Calculated properties

HSE06 predicts that Ga2O3 (gallium sesquioxide) (space group Pnma, orthorhombic) (remark: doubtful: a label or description may not fit the structure that was computed) has a volumetric mass density of 5.077 g/cm³. Experiment gives Ga2O3 (α, R-3c) a density of 6480 kg/m³.
r2SCAN gives AgTePSe (space group R3m, rhombohedral) a volumetric mass density of 5.192 g/cm³, a nearest-neighbor distance averaged over all atoms of 2.536 Å, a unit cell dimension a of 4.494 Å, a c lattice constant of 18.95 Å and an average Ag-site bond length (4 nearest neighbors) of 2.702 Å.
PBEsol predicts that bcc indium metal has a volumetric mass density of 7.379 g/cm³, a nearest-neighbor distance averaged over all atoms of 3.226 Å, a unit cell dimension a of 3.725 Å and an average In-site bond length (8 nearest neighbors) of 3.226 Å. In experiments on In (face-centred tetragonal, I4/mmm), the density is 7.31 g/cm³ (293 K).
r2SCAN gives Be2SnPbP4 (space group I-4, tetragonal) a volumetric mass density of 4.767 g/cm³, a nearest-neighbor distance averaged over all atoms of 2.286 Å, a unit cell dimension a of 5.450 Å, a c lattice constant of 10.97 Å and an average P-site bond length (2 nearest neighbors) of 2.198 Å.
PBEsol predicts that L12 uranium trialuminide ([001] axis strained uniaxially by +2.25%) (remark: not the ground state) has a volumetric mass density of 6.974 g/cm³, a nearest-neighbor distance averaged over all atoms of 2.967 Å, a smallest first-neighbour distance of uranium of 2.967 Å, a maximum distance from U to its first-shell neighbors of 3.009 Å and a mean ε_trans of -0.523 %. Experiment gives unstrained UAl3 (Pm-3m) a density of 6.7 g/cm³ (293 K).
r2SCAN gives PbSi5C3Ge3 (space group P3m1, trigonal) a volumetric mass density of 5.191 g/cm³, a nearest-neighbor distance averaged over all atoms of 2.113 Å, a unit cell dimension a of 3.276 Å, a c lattice constant of 20.70 Å and an average Pb-site bond length (10 nearest neighbors) of 3.283 Å.
HSE06 gives Sr2NCl (space group Fd-3m) a volumetric mass density of 4.075 g/cm³, a nearest-neighbor distance averaged over all atoms of 2.753 Å, a unit cell dimension a of 11.36 Å and an average Cl-site bond length (6 nearest neighbors) of 3.056 Å.
r2SCAN gives BaSrSb2O6 (space group Cm, monoclinic) a volumetric mass density of 6.337 g/cm³, a nearest-neighbor distance averaged over all atoms of 2.151 Å, a unit cell dimension a of 10.24 Å, a cell length b of 5.919 Å, a c lattice constant of 5.977 Å and a cell angle beta (conventional cell) of 125.2 deg.
r2SCAN gives Mg2Sn2PAs3 (space group Amm2, orthorhombic) a volumetric mass density of 4.156 g/cm³, a nearest-neighbor distance averaged over all atoms of 2.547 Å, a unit cell dimension a of 8.540 Å, a cell length b of 8.477 Å and a c lattice constant of 11.96 Å.
r2SCAN predicts that CuInSn (space group R3m, rhombohedral) has a volumetric mass density of 7.652 g/cm³, a nearest-neighbor distance averaged over all atoms of 2.720 Å, a unit cell dimension a of 3.422 Å, a c lattice constant of 19.08 Å and an average Cu-site bond length (12 nearest neighbors) of 3.071 Å.
r2SCAN predicts that CaZn2O3 (space group Pmmn, orthorhombic) has a volumetric mass density of 5.262 g/cm³, a nearest-neighbor distance averaged over all atoms of 2.032 Å, a unit cell dimension a of 4.461 Å, a cell length b of 9.650 Å, a c lattice constant of 3.209 Å and an average Zn-site bond length (4 nearest neighbors) of 2.075 Å.
r2SCAN predicts that B5PBi2Sb2 (space group I-4m2, tetragonal) has a volumetric mass density of 7.024 g/cm³, a nearest-neighbor distance averaged over all atoms of 2.230 Å, a unit cell dimension a of 3.672 Å, a c lattice constant of 26.18 Å and an average Bi-site bond length (4 nearest neighbors) of 2.325 Å.
r2SCAN predicts that SiPb (space group I-4m2, tetragonal) has a volumetric mass density of 8.072 g/cm³, a nearest-neighbor distance averaged over all atoms of 2.881 Å, a unit cell dimension a of 5.542 Å, a c lattice constant of 3.152 Å and an average Pb-site bond length (6 nearest neighbors) of 2.971 Å.
r2SCAN gives Lu4FeCd3 (space group P4/mmm) a volumetric mass density of 10.21 g/cm³, a nearest-neighbor distance averaged over all atoms of 3.041 Å, a unit cell dimension a of 3.348 Å, a c lattice constant of 15.85 Å and an average Cd-site bond length (14 nearest neighbors) of 3.354 Å.
r2SCAN gives ZrTa2WC4 (space group C2/m) a volumetric mass density of 12.57 g/cm³, a nearest-neighbor distance averaged over all atoms of 2.210 Å, a unit cell dimension a of 10.53 Å, a cell length b of 3.168 Å, a c lattice constant of 5.508 Å and a cell angle beta (conventional cell) of 99.99 deg.
r2SCAN gives MnRh2Pb4 (space group P4/mmm, tetragonal) (remark: not the ground state) a volumetric mass density of 11.82 g/cm³, a nearest-neighbor distance averaged over all atoms of 2.902 Å, a unit cell dimension a of 4.700 Å, a c lattice constant of 6.926 Å and an average Pb-site bond length (12 nearest neighbors) of 3.152 Å.
PBEsol gives Cd2MgS3 (space group Cc, monoclinic) a volumetric mass density of 3.983 g/cm³, a nearest-neighbor distance averaged over all atoms of 2.470 Å, a unit cell dimension a of 7.063 Å, a cell length b of 12.23 Å, a c lattice constant of 7.074 Å and a cell angle beta (conventional cell) of 109.5 deg.
PBEsol gives TiPtCoCu (space group Pmmm, orthorhombic) a volumetric mass density of 11.95 g/cm³, a nearest-neighbor distance averaged over all atoms of 2.554 Å, a unit cell dimension a of 3.507 Å, a cell length b of 3.714 Å, a c lattice constant of 3.898 Å and an average Pt-site bond length (12 nearest neighbors) of 2.623 Å.
HSE06 predicts that AcInOTe2 (space group P4/nmm, tetragonal) has a volumetric mass density of 7.248 g/cm³, a nearest-neighbor distance averaged over all atoms of 2.659 Å, a unit cell dimension a of 4.387 Å, a c lattice constant of 14.59 Å and a mean radius of the first coordination shell around the tellurium site of 2.779 Å.
r2SCAN gives Cd2PCl (space group R3m) a volumetric mass density of 4.314 g/cm³, a nearest-neighbor distance averaged over all atoms of 2.537 Å, a unit cell dimension a of 4.321 Å, a c lattice constant of 20.80 Å and an average P-site bond length (4 nearest neighbors) of 2.489 Å.
PBEsol predicts that InMnVBr6 (space group P312) has a volumetric mass density of 4.444 g/cm³, a nearest-neighbor distance averaged over all atoms of 2.614 Å, a unit cell dimension a of 6.682 Å, a c lattice constant of 6.765 Å and an average Br-site bond length (2 nearest neighbors) of 2.581 Å.
PBEsol predicts that YBiO2Te (space group P21/m, monoclinic) has a volumetric mass density of 7.307 g/cm³, a nearest-neighbor distance averaged over all atoms of 2.419 Å, a unit cell dimension a of 6.935 Å, a cell length b of 4.042 Å, a c lattice constant of 7.787 Å and a cell angle beta (conventional cell) of 107.7 deg.
r2SCAN gives Ru4CoAl5 (space group P4/mmm, tetragonal) a volumetric mass density of 7.691 g/cm³, a nearest-neighbor distance averaged over all atoms of 2.553 Å, a unit cell dimension a of 2.959 Å, a c lattice constant of 14.75 Å and a mean radius of the first coordination shell around the ruthenium site of 2.675 Å.
HSE06 gives Li2MgSnS4 (space group I-4, tetragonal) a volumetric mass density of 2.666 g/cm³, a nearest-neighbor distance averaged over all atoms of 2.416 Å, a unit cell dimension a of 5.673 Å, a c lattice constant of 11.04 Å and an average Sn-site bond length (4 nearest neighbors) of 2.397 Å.